{"compound": "CdZn2Te3", "space_group": "P3m1", "method": "HSE06@PBE", "calculated band gap E_g [eV]": 1.47}